compound, case, theory, remark, result
bare alpha-quartz SiO2 (0001) with bridging-oxygen (siloxane) termination, "reaction SiH(NMe2)3 → SiH(NMe2)2* + NMe2* (dissociative adsorption), 1.44 nm² cell", r2SCAN+rVV10, this method missed its lab check on barriers; another bond may react more easily; may be largely strain, reverse barrier 0.15 eV
Ru(10-10) with 1.1 Cl per nm² on its terrace, "etch step *RuOCl2 + *Cl → RuOCl3(g) (the Ru is an adatom, and takes Cl from the terrace), 0.92 nm² cell", r2SCAN+rVV10, not checked against measurements; its electronic state is in doubt; r2SCAN+rVV10's magnetism here may be an artefact, reverse barrier (from the adsorbed products) 0.15 eV
an N dangling bond (backed by two Si) near the interface of Si3N4 on the polar faces of Al0.25Ga0.75N, "2.4 Å into the amorphous Si3N4 from interface 2, the N face, (000-1), of Al0.25Ga0.75N against Si3N4, total charge 0, reaction: N-H + H′2 → N-H′ + HH′", RPBE, "one path at one site in one model; an end point may not be fully relaxed; more than one step, with one saddle converged; the path dips below its end; not checked against measurements", reverse barrier 1.15 eV
otherwise H-covered Ge(001)-2×1, "reaction SbH3(g) → SbH2* + H* (dissociative adsorption; SbH2 goes to the Sn atom and H to the Ge atom) at the two atoms of one dimer (bare Ge and bare Sn), 2.56 nm² cell", HSE06-D3(BJ)//r2SCAN+rVV10, r2SCAN+rVV10 missed its lab check on barriers; one fragment hasn't reached its own site; other bonds change too, reverse barrier 1.40 eV
pristine amorphous InGaZnO4, "etch step *GaF + HF(g) → *GaF-F + H (on 1 O), where F is shared with In (HF splitting its H-F bond; once the site has reacted with 1 HF), at a site with one Ga that starts bonded to O at 1.87, O at 1.89, O at 1.90, O at 1.94 and F at 2.20 Å, 1.16 nm² cell", RPBE//r2SCAN+rVV10, not checked against measurements; a barrierless path may exist; a higher saddle may lie on the way; one patch of a glass that a learned potential made; the product is barely a minimum; the reference surface relaxed to a lower form; the saddle covers only a later part of the step; the saddle covers only part of the step, reverse barrier -0.08 eV
clean AlN(000-1)-(2×2) with Al adatoms, "reaction Al(CH3)3(g) → Al(CH3)2* + CH3* (dissociative adsorption; Al(CH3)2 goes to the N rest atom and CH3 to the Al adatom) at an adatom and the nearest rest atom (bare Al and bare N), 1.00 nm² cell", ωB97M-V//r2SCAN+rVV10, r2SCAN+rVV10 missed its lab check on barriers; other bonds change too, reverse barrier 2.15 eV
(2×1)-reconstructed Si0.5Ge0.5(100) surface with each dimer atom capped by a single hydrogen atom, "reaction Si-H* + SiH3(NiPr2) → Si-SiH3* + HNiPr2 (ligand exchange on a hydrogen-ended surface), 1.22 nm² cell", RPBE//r2SCAN+rVV10, not checked against measurements; a higher saddle may lie on the way; one random arrangement of the alloy; the by-product is still bonded, reverse barrier (from the adsorbed products) 0.45 eV
"germanium dangling bond with two Si back-bonds and one Ge back-bond near the SiO2/Si0.75Ge0.25(001) interface, Si0.75Ge0.25 relaxed", "1.4 Å into the Si0.75Ge0.25 from interface 1, total charge 0, reaction: Ge• + H2O → Ge-OH + H", HISS, "one path at one site in one model; the bonds that change differ from those named; the released atom ends up bonded, not free; more than one step, with one saddle converged; the products have a lower arrangement; not checked against measurements", reverse barrier 1.15 eV
β-Si3N4(0001) with NH2 and NH coverages of 6.0 and 6.0 nm⁻², "etch step (*N)2(*NH)Hf(NH2) + HCl(g) → (*N)2(*NH)HfCl + NH3(g) (HCl replacing NH2; Hf in place of the reacting Si atom; the site also has a dative bond to *NH), 1.50 nm² cell", RPBE//r2SCAN+rVV10, r2SCAN+rVV10 missed its lab check on barriers; a barrierless path may exist; a higher saddle may lie on the way; the saddle covers only a later part of the step; the saddle covers only part of the step; the saddle may be that of another motion, reverse barrier (from the adsorbed products) 0.44 eV
a Si dangling bond (backed by two N and one O) near the interface of Si2N2O on Si(001), "3.4 Å into the amorphous Si2N2O from interface 2, total charge 0, reaction: Si• + HF → Si-F + H", HSE06, "one path at one site in one model; the released atom ends up bonded, not free; an end point may not be fully relaxed; more than one step, with one saddle converged; not checked against measurements", reverse barrier 2.25 eV
"threefold-coordinated In atom (two As neighbors, one O neighbor, one dangling bond) near the HfO2/In-terminated InAs(001) interface", "0.3 Å into the InAs from interface 1, the upper cation-terminated (001) face of InAs against HfO2, total charge 0, reaction: In• + NH3 → In-NH2 + H", HSE06, "one path at one site in one model; the released atom ends up bonded, not free; not checked against measurements", reverse barrier 0.92 eV
Si_2O≡Si dangling bond near the Si(001)/HfSiO4 interface, "0.7 Å into the Si from interface 1, the upper (001) face of Si against HfSiO4, total charge 0, reaction: Si• + H2O → Si-OH + H", RPBE, "one path at one site in one model; the released atom ends up bonded, not free; more than one step, with one saddle converged; not checked against measurements", reverse barrier 0.78 eV
otherwise H-covered Si(001)-2×1, "reaction SnH3* + H* → SnH2* + H2(g) (elimination from an adsorbed fragment; the group's H leaves with the other site's H) at the two atoms of one dimer (Si-SnH3 and Si-H), 2.36 nm² cell", RPBE//r2SCAN+rVV10, not checked against measurements; a state may be no true minimum; the path's product lies well above the lowest, reverse barrier (from the adsorbed products) 0.06 eV
a Ge dangling bond (backed by two Si and one Ge) near the interface of SiO2 on relaxed Si0.25Ge0.75(001), "0.9 Å into the Si0.25Ge0.75 from interface 1, total charge 0, reaction: Ge• + HF → Ge-F + H", r²SCAN, "one path at one site in one model; the released atom ends up bonded, not free; an end point may not be fully relaxed; the products have a lower arrangement; not checked against measurements", reverse barrier 0.95 eV; reaction energy (final less initial state) 0.24 eV
Ga dangling bond back-bonded to three N atoms near the SiO2/GaN(1-100) interface, "0.7 Å into the GaN from interface 2, total charge 0, reaction: Ga• + H2O → Ga-OH + H", r²SCAN, one path at one site in one model; a doubtful saddle; no saddle lies above both ends; not checked against measurements, reverse barrier 0.00 eV
an As dangling bond (backed by three Ga) near the interface of HfO2 on GaAs(110), "1.2 Å into the GaAs from interface 2, the lower (110) face of GaAs against HfO2, total charge 0, reaction: As• + H2O → As-OH + H", LC-ωPBE, "one path at one site in one model; the released atom ends up bonded, not free; an end point may not be fully relaxed; the end is hardly a minimum; the climb out of an intermediate well exceeds this barrier; more than one step, with one saddle converged; no saddle lies above both ends; not checked against measurements", reverse barrier 0.00 eV
SiO2/Si0.5Ge0.5(001) strained to Si, "Si dangling bond (backed by two Si and one Ge, a centre of the Pb family) near the interface, 0.9 Å into the Si0.5Ge0.5 from interface 1, total charge 0, reaction: Si• + HCl → Si-Cl + H", r2SCAN+rVV10, "one path at one site in one model; a route with other bond changes is lower; the released atom ends up bonded, not free; the products have a lower arrangement; not checked against measurements", reverse barrier 1.00 eV
"fluorinated wz-ZnO(10-10), 11.9 F nm⁻²", "ligand transfer F* + SiF3Cl → Cl* + SiF4, which hands Cl to a top Zn atom (originally bonded to 4 F and 1 O), 1.34 nm² cell", RPBE//r2SCAN+rVV10, "r2SCAN+rVV10 missed its lab check on barriers; a higher saddle may lie on the way; other bonds change too; the saddle covers only a later part of the step; the saddle covers only part of the step; the saddle may be that of another motion; the surface is metastable, as it has a lower form", reverse barrier (from the adsorbed products) 1.28 eV
an O vacancy near the interface of amorphous SiO2 on monolayer MoS2, "3.2 Å into the amorphous SiO2 from interface 1, total charge 0, reaction: Si-Si + H2O → Si-OH + H-Si", HISS, one path at one site in one model; an end point may not be fully relaxed; may include a change elsewhere in the stack; not checked against measurements, reverse barrier 2.64 eV
clean bixbyite In2O3(111), "ligand transfer O* + NbF5 → O-NbF4* + F*, which hands F to a top In atom (originally bonded to 5 O), 1.78 nm² cell", HSE06-D3(BJ)//r2SCAN+rVV10, not checked against measurements; a higher saddle may lie on the way; includes a rearrangement of the surface, reverse barrier 0.63 eV
adsorbate-free Ir(111), "reaction MoOCl4 → MoOCl3* + Cl* (dissociative adsorption), 1.02 nm² cell", RPBE//r2SCAN+rVV10, r2SCAN+rVV10 missed its lab check on barriers; a higher saddle may lie on the way; a lower path may exist; the saddle covers only a later part of the step; the saddle covers only part of the step, reverse barrier 0.29 eV
bare Co(0001), "reaction F* + SiMe3* → SiMe3F (ligand's removal by a reducing agent's fragment; following SiMe3F → SiMe3* + F*; the grafted Si is bonded to three Co of the surface), 0.84 nm² cell", RPBE//r2SCAN+rVV10, not checked against measurements; a lower path may exist; its electronic state is in doubt, reverse barrier (from the adsorbed products) 1.78 eV
"Si• dangling bond, back-bonded to C, C and O, near the SiO2/3C-SiC(001) interface", "0.8 Å into the 3C-SiC from interface 1, total charge 0, reaction: Si• + H2O → Si-OH + H", r²SCAN, "one path at one site in one model; the bonds that change differ from those named; a higher saddle may be missing; more than one step, with one saddle converged; the products have a lower arrangement; not checked against measurements", reverse barrier 0.65 eV
bare m-HfO2(-111), "reaction Hf(NMe2)4 → Hf(NMe2)3* + NMe2* (dissociative adsorption), 1.31 nm² cell", HSE06-D3(BJ)//r2SCAN+rVV10, r2SCAN+rVV10 missed its lab check on barriers; a higher saddle may lie on the way; other bonds change too; the saddle covers only a later part of the step; the saddle covers only part of the step, reverse barrier 0.38 eV